Computed values

[PBEsol, harmonic] Cu2 In1 Pr1 (Fm-3m): lowest optical phonon at Γ (negative if imaginary) by PBEsol = 98 cm⁻¹, highest phonon at Γ without the LO shift by PBEsol = 164 cm⁻¹, lowest phonon among the waves that double the cell (negative if imaginary) by PBEsol = 34 cm⁻¹, frequency of the most imaginary phonon by PBEsol (negative, or 0 if there is none) = 0 cm⁻¹, top of the phonon spectrum by PBEsol = 169 cm⁻¹, mean phonon frequency by PBEsol = 108 cm⁻¹
[r2SCAN] CuAl2 (Pnma), wavelength: 633, thickness: 10: mean absorption of a small sphere in water from 700 to 1350 nm = 2.4 μm² per μm³, mean ε2 of the transitions between bands from 800 to 2500 nm = 47.5
[r2SCAN] Ag3 O4 (Cmmm): calculated band gap = 0.00 eV
[PBEsol] Pt5AlP (P4/mmm): phonon-limited resistivity at 300 K along the best direction = 14.90 μΩ cm, ratio of the highest to the lowest resistivity by direction = 1.57, phonon-limited resistivity at 77 K by Ziman's formula = 3.93 μΩ cm, rise of the phonon-limited resistivity with temperature at 300 K = 0.35 % per K, Drude lifetime of the electrons at 300 K = 27.6 fs, plasma energy in PBEsol = 3.00 eV
[isotropic Eliashberg theory in PBEsol] In1 Ni3 S2 Sn1 (R-3m): superconducting temperature by isotropic Eliashberg theory = 0.0 K
[derived from HSE06 and from r²SCAN's bands with HSE06's correction to the gap (with spin-orbit coupling)] Be1 Cd1 Ge1 Se4 (I-4), temperature: 300, carriers: holes, doping: 19: calculated band gap with spin-orbit coupling = 2.66 eV
[r²SCAN+rVV10 with independent particles and HSE06's gap, where absorption reaches 1 per μm] F1 Li1 Mo2 Te4 (P63/mmc) (remark: by direct transitions alone, 0.11 eV above the indirect gap): photon energy at which absorption reaches 1 per μm = 1.61 eV
[HSE06] In2 S3 (I41md): energy of formation = -0.64 eV/atom; vs expt.: In2 S3 (I41/amd): formation enthalpy = -355.6 kJ/mol (298 K)
[r2SCAN] A15 Nb3Ga (Pm-3n): density = 8.41 g/cm³, energy above competing phases = 45 meV/atom, cohesive energy = 5.77 eV/atom, states at Fermi level = 1.55 per eV per atom
[r2SCAN] Ge1 Hg3 S4 Se1 (P1): electron mass in the lightest direction = 0.15 mₑ, electron mass in the heaviest direction = 0.22 mₑ, density-of-states mass of the electrons = 0.18 mₑ, electrons' distance to the next band at their edge = 2.32 eV, electrons' least distance to the next band, among the states near their edge = 2.17 eV, hole mass in the lightest direction = 0.54 mₑ
[r2SCAN] Hf3Rh4 (R-3): density = 13.51 g/cm³, energy above competing phases = 11 meV/atom, cohesive energy = 6.77 eV/atom, states at Fermi level = 0.59 per eV per atom
[r²SCAN+rVV10] B1 I4 Li1 (I-4): energy of formation = -0.48 eV/atom
[r2SCAN] Ni3CdInS2 (R-3m): resistivity at 300 K of a square wire 8 nm wide in r2SCAN = 26.3 μΩ cm
[DD-RSH-CAM with spin-orbit coupling] As1 Na1 Se2 (Pm): calculated excess of the least direct gap over the band gap by DD-RSH-CAM = 0.07 eV
[a symmetry test for piezoelectricity] InHI2 (Immm): largest harvesting figure e31,f²/ε = 0.0 GPa, hydrostatic piezoelectric coefficient = 0.0 pC/N, largest piezoelectric shear coefficient = 0.0 pC/N, largest coupling of a shear thickness vibration = 0.0 %
[r2SCAN] Ag1 As1 Mo1 O6 (Pnma): volume = 13.2 Å³/atom
[r²SCAN, from the optical spectrum] Ba1 Ge4 (I4/mmm): plasma energy of the free electrons = 5.93 eV
[PBEsol] F3 Ge1 K1 (R3c): volume = 18.6 Å³/atom
[optB86b-vdW] rock salt KBr (Fm-3m): density = 2.80 g/cm³; vs expt.: density = 2.75 g/cm³ (rocksalt)
[G0W0@r²SCAN (with r²SCAN's spin-orbit coupling added)] In2 Mg1 S4 (Fd-3m): calculated least direct gap by G0W0 with spin-orbit coupling = 3.17 eV, calculated excess of the least direct gap over the band gap by G0W0 with spin-orbit coupling = 0.00 eV
[r²SCAN, from the Fermi surface] Sb1 Te2 (P-3m1): mean plasma frequency = 4.42 eV
[rev-vdW-DF2] K1 Pt1 Sc1 Te4 (P3m1): density = 6.49 g/cm³, states at Fermi level = 0.11 per eV per atom
[an independent-particle absorption spectrum (r²SCAN, shifted to HSE06's gap)] Rb6W2MoO12 (C2/m), gap: HSE06, wavelength: 500, thickness: 500: calculated height of the onset of absorption above the band gap = 0.08 eV, refractive index at 500 nm = 1.74, birefringence at 500 nm = 0.016
[PBEsol] Cd2 Mg2 Sr1 (I4/mmm): net moment = 0.00 μB/atom